Simulation summary

Q: What does DFT-r2SCAN give for orthorhombic Ca2Mg2ThGe3O12 [Ibca, orthorhombic]?
A: The calculated band gap E_g is 3.75 eV.

Task: estimate the DFT-HSE06 result for orthorhombic niobium oxide (Nb2O5) [Pbam, orthorhombic].
Answer: calculated band gap E_g 3.02 eV
When Nb2O5 (U3O8 type) is measured, the band gap is 3.3 eV.

Q: What does r2SCANh give for orthorhombic sodium indium oxide (Na5InO4) [Pmmn, orthorhombic]?
A: The calculated band gap E_g is 3.13 eV.

Q: What does r2SCAN+D4 give for monoclinic BiSbSe3 [P21/c, monoclinic]?
A: The calculated band gap E_g is 1.05 eV.